(110)-oriented TaFe₄Al₃ surface (space group P4/mmm), 6.2 Å film
functional: r2SCAN meta-GGA
density of states N(E) averaged over approximately EF ± 0.2 eV: 0.735 states/eV per atom
spin polarisation of the electronic states near the Fermi level: -33.27 %
max. atomic spin moment ms: 2.772 μB

(100)-oriented Sc₂AlSi₂ surface (space group P4/mbm), 19.6 Å film
functional: TM
density of states N(E) averaged over approximately EF ± 0.2 eV: 0.449 states/eV per atom

(101̄0)-oriented MnNi₅ surface (space group P6̄2m), 11.1 Å film
functional: HSE06 hybrid DFT
density of states N(E) averaged over approximately EF ± 0.2 eV: 0.230 states/eV per atom
spin polarisation of the electronic states near the Fermi level: -20.48 %
max. atomic spin moment ms: 3.987 μB

(001)-oriented Mn₂Ni₄Zn₃ surface (space group C2/m), 14.7 Å film
functional: r2SCAN meta-GGA
density of states N(E) averaged over approximately EF ± 0.2 eV: 0.536 states/eV per atom
spin polarisation of the electronic states near the Fermi level: -29.83 %
max. atomic spin moment ms: 3.650 μB

HfNiGa (space group P6̄2m)
functional: r2SCAN+SOC
density of states N(E) averaged over approximately EF ± 0.2 eV: 0.280 states/eV per atom

(100)-oriented Zr₂ZnAl surface (space group I4/mmm), 8.6 Å film
functional: HISS
density of states N(E) averaged over approximately EF ± 0.2 eV: 0.735 states/eV per atom

(112̄0)-oriented YCuSi surface (space group P6̄m2), 4.1 Å film
functional: DFT (PBEsol)
density of states N(E) averaged over approximately EF ± 0.2 eV: 0.895 states/eV per atom

(010)-oriented NbW₃Mo₈ surface (space group Cmmm), 4.7 Å film
functional: BEEF-vdW
density of states N(E) averaged over approximately EF ± 0.2 eV: 1.681 states/eV per atom

(101̄0)-oriented Pt₃GeBi₅ surface (space group P31m), 5.7 Å film
functional: DFT (PBEsol)
remark: doubtful
density of states N(E) averaged over approximately EF ± 0.2 eV: 0.646 states/eV per atom

(111)-oriented Co surface (space group Fm3̄m), 14.0 Å film
functional: TM
density of states N(E) averaged over approximately EF ± 0.2 eV: 0.941 states/eV per atom
spin polarisation of the electronic states near the Fermi level: -69.17 %
max. atomic spin moment ms: 1.780 μB

FeCo₃Pd₂ (space group P3̄m1)
functional: r2SCAN meta-GGA
density of states N(E) averaged over approximately EF ± 0.2 eV: 0.773 states/eV per atom
spin polarisation of the electronic states near the Fermi level: -65.02 %
Voigt–Reuss–Hill shear modulus: 59.93 GPa
isotropic Young's modulus in the Voigt–Reuss–Hill (VRH) scheme: 162.4 GPa
elastic constant C11: 296.5 GPa
elastic constant C12: 142.9 GPa

Ca2GaSi (space group Amm2), (010) surface, 4.4 Å film
functional: r2SCAN meta-GGA
density of states N(E) averaged over approximately EF ± 0.2 eV: 0.693 states/eV per atom